Calculated properties

* ZrAsS (space group Immm), (100) surface, 3.6 Å film: r2SCAN average nearest-neighbor distance 2.423 angstrom, film thickness (nucleus to nucleus) 2.773 angstrom, minimum interatomic distance 2.416 angstrom